When Ta5W4Mo intermetallic (space group #123) is calculated with BEEF-vdW, the density of states N(E) averaged over approximately EF ± 0.2 eV is 0.718 states/eV per atom.

We ran r2SCAN meta-GGA on Cu2HfS2Se (001) (space group #12) (6.6-Å-thick slab) and found that its surface energy is 0.4 J/m^2.

We ran r2SCAN meta-GGA on a vanadium atom occupying a Ti lattice site in Ti3N (titanium nitride) (space group #167) (1 out of 24) and found that its density of states N(E) averaged over approximately EF ± 0.4 eV is 0.715 states/eV per atom.

When a (100) slab of La6PtZn5 intermetallic (space group #65) (7.8-Å-thick slab) is calculated with HSE06 hybrid DFT, the work function φ is 3.1 eV.

We ran r2SCAN meta-GGA on RbKSb2S4 (space group #5) and found that its theoretical min. direct gap is 2.023 eV.

When AgPbSeF (101) (space group #129) (11.2-Å-thick slab) is calculated with r2SCAN+SOC, the CBM depth below vacuum is 4.1 eV.

When P substituting for Ge (site 3 of 6) in Sn2SiGe3 (space group P1) (1 in 12) is calculated with SevenNet-0 (machine-learned potential), the ΔE_sub is 0.0 eV.

We ran r2SCAN+rVV10 on an As atom occupying a S lattice site (As_S) in Cu2CdGeS2Te2 (space group #42) (1 out of 8) (remark: doubtful: it includes the strain energy of another functional's geometry) and found that its ΔE_sub is 1.2 eV.

When Ag5F3Br2 (space group #12) is calculated with r2SCAN meta-GGA, the lowest zone-center optical phonon frequency (negative if imaginary) is 24.47 cm⁻¹.

When the neutral O vacancy (Vac_O) (2-fold site) in Mg2V2O7 (magnesium vanadium oxide) (space group #12) (33-site supercell, all Δμ = 0 relative to the elemental phases) is calculated with HSE06 hybrid DFT, the formation enthalpy is 2.2 eV.

We ran r2SCAN meta-GGA on the neutral Cu vacancy (V_Cu) in Cu2In3 intermetallic (space group #164) (30 atoms per supercell) and found that its mean outward displacement of first-shell atoms from the defect site is -0.050 angstrom and its displacement d_max of the most displaced host atom is 0.148 angstrom.

When the neutral F vacancy (V_F) (4-fold site) in BaSr2ZnF8 (barium strontium zinc fluoride) (space group #10) (36 atoms per supercell) is calculated with r2SCAN+rVV10, the total spin magnetic moment of the cell is 1 μ_B and the maximum local spin moment is 0.244 μ_B.

We ran HSE06 hybrid DFT on the neutral Au vacancy (V_Au) (4-fold site) in SrAu6Ga4 intermetallic (space group #187) (33 atoms per supercell) and found that its density of states N(E) averaged over approximately EF ± 0.4 eV is 0.304 states/eV per atom.

We ran HISS on a film, in (0001) orientation, of NbNi3 intermetallic (thickness: approx. 13 Å) and found that its theoretical band gap Eg is 0.0 eV.

We ran GGA-PBEsol on a (110) slab of Hf4RuZn3 intermetallic (space group #123) (11.5-Å-thick slab) and found that its surface energy is 2.0 J/m^2.

We ran PET-OMat-S (machine-learned potential) on In4N3As (11-20) (space group #156) (3.7-Å-thick slab) and found that its surface energy is 0.5 J/m^2.

When MgTaRuIr intermetallic (space group #216) is calculated with r2SCAN meta-GGA, the average volume per atom is 15 A^3/atom.

We ran r2SCAN meta-GGA on Li2SOH2 (space group #31) and found that its average volume per atom is 11 A^3/atom.

We ran r2SCAN+SOC on a (10-10) slab of TaAu5 intermetallic (space group #189) (17.1-Å-thick slab) (remark: doubtful: it includes the strain energy of another functional's geometry) and found that its surface energy is 1.4 J/m^2.

We ran HISS on the (001) surface of NiSeS (space group P213) (5.7 Å film) (remark: doubtful) and found that its theoretical band gap Eg is 1.8 eV.

When Bi substituting for Sn in Cd2SnGeP4 (space group I-4) (1 in 4) is calculated with PBEsol+D3(BJ) (remark: doubtful), the total spin magnetic moment of the cell is 0.025 μ_B and the maximum local spin moment is 0.002 μ_B.

When the neutral N interstitial (N_i) in SrCoSi (strontium cobalt silicide) (space group #129) (24-site supercell, all Δμ = 0 relative to the elemental phases) is calculated with DFT-LDA (remark: doubtful: it includes the strain energy of another functional's geometry), the formation enthalpy is -1.9 eV.

When BaIrRhGa5 (space group C2/m) is calculated with GGA-PBEsol, the formation energy from the elements is -0.5 eV per atom.

We ran PET-OMAD-S (machine-learned potential) on a neutral Al antisite on the Zr site (Al_Zr) in Zr2PtPdAl2 intermetallic (space group #187) (36-site supercell, all Δμ = 0 relative to the elemental phases) and found that its formation enthalpy is 0.7 eV.